Computed values

When the reaction Ru(EtCp)2 → RuC14H17* + H* (Ru(EtCp)2 = bis(ethylcyclopentadienyl)ruthenium) at a full inhibitor layer of (dimethylamino)trimethylsilane (bound by SiMe3(NMe2) → SiC3H9* + C2H6N*; 0.7 per nm²) on amorphous SiO2 after drying, with exposed, strained Si and a free OH coverage of 1.4 per nm² (1.45 nm² slab cell, gas phase at 10 Pa) is calculated with transition-state theory on rev-vdW-DF2//r²SCAN+rVV10 (remark: not checked against measurements; an unconfirmed saddle; one patch of a glass that a learned potential made; the slab has a lower form; with estimated vibrations), the Arrhenius activation energy referenced to the adsorbed state at 250 °C is 1.97 eV, the common logarithm of the forward reaction rate coefficient (per second, from the adsorbed state) at 250 °C is -7.9, the log10(k_−1/s⁻¹) for the reverse step at 250 °C is 3.0 and the log10 of the forward turnover frequency in s⁻¹ at 250 °C, neglecting the reverse reaction is -13.8.
When the reaction O-H* + Hf(OiPr)4 → O-Hf(OiPr)3* + iPrOH (Hf(OiPr)4 = tetraisopropoxohafnium) at a full inhibitor layer of (dimethylamino)trimethylsilane (bound by SiMe3(NMe2) + H* → SiC3H9* + C2H7N; 2.5 per nm²) on amorphous HfO2 with 6.7 OH per nm² (1.19 nm² cell, gas at 10 Pa) is calculated with transition-state theory on HSE06-D3(BJ)//r²SCAN+rVV10 (remark: not checked against measurements; a surface atom is drawn up, over an unknown barrier; crowded by its periodic images; from a constrained structure, not a true saddle; one patch of a glass that a learned potential made; the top may be a constrained point on the way into the layer; with estimated vibrations), the Arrhenius activation energy referenced to the adsorbed state at 250 °C is 1.29 eV and the common logarithm of the forward reaction rate coefficient (per second, from the adsorbed state) at 250 °C is -0.8.
When the reaction MoOCl4 → MoCl4* + O* (in which further bonds part too) on F-terminated TiN(111) (a full F monolayer on the sites of the next N layer) (0.93 nm² slab cell, gas phase at 10 Pa) is calculated with transition-state theory on optB88-vdW//r²SCAN+rVV10 (remark: r2SCAN+rVV10 missed its lab check on sticking probabilities; a structure isn't fully relaxed; includes a rearrangement of the surface; its electronic state is in doubt; other bonds change too; the path was followed in a higher electronic state; the saddle may be that of another motion), the Arrhenius activation energy referenced to the adsorbed state at 250 °C is 0.36 eV and the common logarithm of the forward reaction rate coefficient (per second, from the adsorbed state) at 250 °C is 9.2.
We ran transition-state theory on r²SCAN+rVV10 on the reaction Ru(EtCp)2 → C14H17Ru* + H* (by C-H scission; Ru(EtCp)2 = bis(ethylcyclopentadienyl)ruthenium) at a full inhibitor layer of p-toluidine (bound by toluidine → C7H8N* + ½ H2; 4.0 per nm²) on clean Cu(111) (1.48 nm² slab cell, gas phase at 10 Pa) (remark: not checked against measurements; with estimated vibrations) and found that its Arrhenius activation energy referenced to the adsorbed state at 250 °C is 2.47 eV, its log10 A (s⁻¹), reaction from the adsorbed state, 250 °C is 13.9, its common logarithm of the forward reaction rate coefficient (per second, from the adsorbed state) at 250 °C is -9.9, its log10(k_−1/s⁻¹) for the reverse step at 250 °C is 6.0 and its log10 of the reactive sticking coefficient at 250 °C is -23.2.